Simulation summary

With r2SCAN+rVV10 on r2SCAN geometries, we obtain for decohesion at a (100) layer of gallium atoms substituting for molybdenum in molybdenum (Mo) (Im-3m) (2.52 Ga per nm² or 1 per 4 primitive cells of the plane, neutral cell, cut between atomic planes 1.58 Å apart) (remark: not checked against measurements; r2SCAN probably overstates the clean faces' magnetism) a relaxed work of separation W_sep (both surfaces combined) of 6.73 J/m².